Simulation summary

At the ωB97M-V//r²SCAN+rVV10 level, Ru(EtCp)2 adsorbed on chlorinated monoclinic HfO2(-111), with 2.3 terminal Cl and 6.9 bridging Cl per nm² (molecular adsorbate, areal density 0.76 nm⁻²) (remark: not checked against measurements) shows a ΔE$_{ads}$ (negative means binding) of -0.80 eV.

At the HSE06-D3//r²SCAN+rVV10 level, amorphous SiO$_2$ bearing 4.1 Si-CH$_3$ per nm², with adsorbed RuO$_4$ (molecular adsorbate, areal density 0.69 nm⁻²) (remark: not checked against measurements; one small patch, and a learned potential made the glass; at best metastable, as a reacted form is lower in r2SCAN+rVV10) shows a ΔE$_{ads}$ (negative means binding) of -0.65 eV.

At the r²SCAN+rVV10 level, Me2O adsorbed on hydroxylated α-Al2O3(0001), with 15.3 bridging OH per nm² (molecular adsorbate, areal density 0.73 nm⁻²) (remark: not checked against measurements) shows a ΔE$_{ads}$ (negative means binding) of -0.52 eV.

According to r²SCAN+rVV10//rev-vdW-DF2, HCl adsorbed on Si-terminated tetragonal MoSi2(112) precovered with 7.3 Si per nm² (1.24 nm² cell) (remark: the same calculation in rev-vdW-DF2 missed its lab check on clean surfaces; the search may have missed a lower arrangement of the layer) has a binding energy to the surface (negative if bound) of -0.42 eV and a change in adsorption energy relative to the clean surface (positive = weaker binding) of -0.13 eV.